Simulation summary

## otherwise H-terminated Si(001)-2×1, band of the bend of SiH bonded to two Si (mixed with the bend of H bonded to two Si; the lower in wavenumber of 2 such; one mode per cell) at the reacting site after the step Cl* + H* → HCl(g) (with both atoms from the first of two neighbouring top atoms that aren't dimerised (SiH-Cl and SiH-H); each site atom also has an outer H), 2.4 nm² supercell
DFT-PBEsol results
remark: not checked against measurements; the product may have lower forms
infrared intensity I⊥ (per cell, field perpendicular to the surface plane): 0.1 km/mol

## OH-terminated α-cristobalite SiO2(101) with 4.9 single Si-OH groups per nm², band of the rock of CH3 bonded to C (mixed with the wag of CH2 bonded to C and Si; one mode per cell) at the reacting site after the step O-H* + Si(nPr)(OMe)3 → O-Si(nPr)(OMe)2* + MeOH, 1.6 nm² supercell
DFT-PBEsol results
remark: not checked against measurements; the product may have lower forms; rough, from few k-points
infrared intensity per cell, sum of the two in-plane polarizations: 3.5 km/mol